According to DFT-r2SCAN, vacancy-mediated indium diffusion in Al2Cu (I4/mcm, tetragonal) (on the Al sublattice, in a pair with one Al vacancy) has a magnetic moment of In (at the transition state) of 0.0 μB, a relaxation volume (at the transition state) of 8.1 Å³, a shortest In-Cu distance (at the transition state) of 2.48 Å and a shortest In-Al distance (at the transition state) of 2.71 Å.